AsBr2SbSr4 in I-4m2 by LDA (VWN) (remark: doubtful: it includes the strain energy of another functional's geometry) => energy of mixing from Sr2SbBr and Sr2AsBr in the I41/amd structure 8.231 meV/atom